DFT results

An O atom (bonded to 2 Ga and 2 Zn; 2.77 Å from the defect) at interstitial H (charge +1; as a hydroxyl; nearest metals Ga at 2.5 Å, Zn at 2.6 Å, Zn at 2.7 Å, In at 2.7 Å and Zn at 3.1 Å) in a-InGaZnO$_{4}$ was studied in HSE06 on r2SCAN geometries (remark: such values missed their lab check; a learned potential made the glass), where its ¹⁷O quadrupolar coupling constant C_Q equals -2.22 MHz.